[PET-MAD-S 1.6 (machine-learned potential)] NbMo (Cmmm, No. 65): V/N = 17 Å³ per atom